DFT results

1. P diffusion along the Σ3 (111)[1-10] symmetric tilt grain boundary in bcc Mo: RPBE (remark: the same calculation in r2SCAN missed its lab check) P interstitial(cy) migration barrier along [1-10] 2.11 eV, P interstitial(cy) migration barrier along [11-2] 2.11 eV